Simulation summary

## SrAuAg in Pnma, no. 62, (110) face, 4.0 Å thick layer
r²SCAN+SOC results
density of states N(E) averaged over approximately E_F ± 0.2 eV: 0.234 states/eV per atom